Computed values

Task: estimate the LAK + Landauer transport result for Al on the Co site at the Σ9 (221)[11̄0] symmetric tilt GB in CaF₂-type CoSi₂ (boundary loaded with 0.79 solute atoms per nm²) (remark: the same calculation in r2SCAN missed its lab check on pure metals' clean boundaries; may not be converged).
Answer: solute-induced increase in specific grain boundary resistance -0.2 fΩ m², AR 1.85 fΩ m², electron reflection coefficient R (mean) 59.9 % and conductance per area from the Landauer formula 0.3235 ×10¹⁵ S/m²

Q: What does LAK on r²SCAN geometries give for an O atom (bonded to 4 Zn; 2.76 Å from the defect) at an O vacancy holding one H (charge -1; as H on metal; the missing O was bonded to 2 In and 2 Zn; nearest metals Zn at 1.8 Å, Zn at 2.0 Å, In at 2.3 Å, In at 2.7 Å and Zn at 3.4 Å) in a-In-Zn-O (cation ratio In:Zn = 1:5) (remark: such values missed their lab check; a learned potential made the glass; it may ionize in a larger cell; metals trap two of the electrons, and in HSE06 such forms are almost never as stable as charge +1)?
A: The NQCC C_Q for ¹⁷O is 2.80 MHz.

Task: estimate the ωB97X-D3(BJ) result for gaseous W(OOH)Br4.
Answer: magnitude of the dipole moment 1.59 D

Q: What does rev-vdW-DF2 give for an ordered monolayer of the phosphonic acid C6H7O3P (R-PO(OH)2 → RPO3* + H2, R = phenyl) on pristine (111) facet of Au (4.58 molecules/nm², 2 per cell) (remark: this kind of calculation missed its lab check; such tilts were far too large; without the herringbone reconstruction)?
A: The mean tilt angle θ of the tails relative to the surface normal is 2 deg.

Task: estimate the RPBE//r²SCAN+rVV10 result for the reaction O-SiH2(NEt2)* + N2H4 → O-SiH2(NHNH2)* + HNEt2 (co-reactant's ligand exchange; following O-H* + SiH2(NEt2)2 → O-SiH2(NEt2)* + HNEt2; the grafted Si is bonded to one O of the surface) on hydroxylated α-cristobalite SiO₂(101) (single silanols, 4.9 OH/nm²) (1.63 nm² supercell) (remark: r2SCAN+rVV10 missed its lab check on barriers; a higher saddle may lie on the way).
Answer: Ea (from the adsorbed state) 1.11 eV, relative energy of the TS (separated reactants = 0) 0.75 eV and overall barrier Eb (biggest climb from any state to a downstream state, up to and including desorption) 1.11 eV

Q: What does HSE06 give for near-interface C_O plus H in an a-HfO₂/a-InGaZnO₄ stack (in the amorphous InGaZnO₄, 6.7 Å away from interface 1) (remark: one site in one model; shallow levels aren't counted; the passivant doesn't stay bonded at the defect; a nearby site is lower; a lower state of another sort isn't counted; includes a wider rearrangement of the stack)?
A: The thermodynamically stable charge state with EF at the valence band maximum of amorphous InGaZnO₄ is 7 e and the equilibrium charge state at EF = EC in a-InGaZnO₄ is -1 e.

Task: estimate the HSE06 on r²SCAN geometries result for an O atom (bonded to 1 In and 2 Ga; to 1 In, 2 Ga and 1 Zn without the defect; 3.69 Å from the defect) at interstitial H (charge +1; as a hydroxyl; nearest metals Zn at 2.3 Å, Zn at 2.4 Å, Zn at 2.5 Å, Zn at 2.6 Å and In at 2.8 Å) in amorphous multicomponent oxide with In, Ga and Zn cations in a mole ratio of 1:3:6 (remark: such values missed their lab check; a learned potential made the glass; includes a lasting rearrangement of the glass).
Answer: NQCC C_Q for ¹⁷O 4.52 MHz

Q: What does PBEsol give for adsorbed atomic Cl on the (111) surface of Rh (space group Fm-3m) (unreconstructed, with the B step (close-packed, with a triangular microfacet), on the vicinal (332) surface with terraces 12.3 Å wide, one Cl per 8.0 Å of step, with Cl in the terrace's middle, in an hcp hollow, bonded to 3 Rh of the terrace)?
A: The height h above the ideal (unrelaxed) terrace is 1.80 angstrom and the closest Cl-Rh contact is 2.39 angstrom.

Task: estimate the r²SCAN ΔSCF result for an O atom (of a hydroxyl; neighbours Ga at 1.93 Å (which has 5 O), Zn at 1.99 Å (3 O), In at 2.45 Å (5 O); H at 0.999 Å; 1.0 Å from the defect) at interstitial H (charge -1; as a hydroxyl; nearest metals Ga at 2.4 Å, Zn at 2.5 Å, Ga at 2.8 Å, In at 2.8 Å and Zn at 3.0 Å) in amorphous multicomponent oxide with In, Ga and Zn cations in a mole ratio of 1:4:1 (remark: a learned potential made the glass; metals trap two of the electrons, and in HSE06 such forms are almost never as stable as charge +1; without the cell's charged background, about 0.2 eV higher per unit of positive charge).
Answer: O 1s XPS binding energy shift vs. the mean over O atoms in the defect-free film 0.63 eV

Task: estimate the RPBE on rescaled r²SCAN geometries (VASP) result for Cu_Ag at the (111) CTB in elemental silver (Ag) (space group Fm3̄m, no. 225) (remark: not checked against measurements).
Answer: E_seg at the site nearest the fault plane, negative for binding 0.002 eV

Q: What does RPBE on rescaled r²SCAN geometries give for a freestanding 1.79-nm-thick (100)-oriented thin film of tantalum monocarbide (TaC) (space group Fm3̄m, no. 225) (8-atomic-layer-thick film) (remark: not checked against measurements)?
A: The energy ΔE above the bulk crystalline phase (T = 0 K) is 0.106 eV atom⁻¹ and the excess energy normalized by the nominal surface area at 0 K is 1.34 J/m2.

Q: What does r²SCAN+rVV10 give for an m-HfO₂ (111) slab in vacuum (P21/c, 6 cation layers) (bare, doped with 1 La for Hf and 1 interstitial H per 49 Å² cell, dopants in the middle layers) (remark: not checked against measurements; the k-mesh can miss a band edge)?
A: The ionization energy (IE) on the side with the higher vacuum energy is 7.17 eV, the IP (surface with the lower vacuum level) is 7.11 eV, the electron affinity referenced to the higher of the slab's two vacuum levels is 2.69 eV, the electron affinity (EA) on the lower-vacuum-level side is 2.64 eV and the calculated band-gap energy (counting any surface states) is 4.5 eV.

Q: What does r²SCAN+rVV10 give for a shorted capacitor of wurtzite Al0.67Sc0.33N (0001) between Pt(111) electrodes (8 cation planes thick, ordered alloy with zigzag chains of the rarer cation, fcc Pt strained to fit the film, abrupt single-domain model, polarized from bottom to top, with one N vacancy in the outermost layer at the top interface, one per 55 Å², neutral cell, planes counted from the interface that the polarization points away from) (remark: not checked against measurements)?
A: The plane-resolved DOS at E = EF in cation plane no. 7 is 0.0042 per eV per cation and the plane-resolved DOS at E = EF in cation plane no. 8 is 0.024 per eV per cation.

Q: What does rev-vdW-DF2 give for SiHCl₂ adsorbed on the Ni/Si-terminated (111) surface of NiSi precovered with Ni at 7.8 nm⁻² (surface cell area 1.16 nm²) (remark: an adsorbed state may be short-lived)?
A: The net Bader charge of the adsorbate is -0.09 e, the Δφ on adsorption is 0.14 eV and the highest adsorbate normal-mode frequency (harmonic approximation) is 2144 cm-1.

Q: What does harmonic transition-state theory on optB88-vdW//rev-vdW-DF2 give for the reaction Ir(C2H4)2(acac)* → Ir(C2H4)2* + acac* on Ir(111) precovered with 6.2 CH3 per nm² (1.61 nm² cell, acac: acetylacetonate) (remark: the same calculation in rev-vdW-DF2 missed its lab check on clean surfaces' barriers; may be too fast, as any rise to the separated fragments isn't counted)?
A: The log10 of the forward rate constant in s⁻¹ at 200 °C is -8.4, the log10 of the forward rate constant in s⁻¹ at 300 °C is -5.2, the log10 of the forward rate constant in s⁻¹ at 400 °C is -2.9 and the log10(sr) at 300 °C, with sr the reactive sticking coefficient without blocking by the layer is -15.3.

Q: What does HISS + transition-state theory with r²SCAN prefactors give for hydrogen interstitial (H_i) in amorphous In-Ga oxide with In:Ga = 2:1 (180-atom cell, configuration 2) (remark: a learned potential made the glass; the activation energy is too high, to judge by measurements)?
A: The log10 D (cm²/s) at 100 °C, q = +1 is -17.2.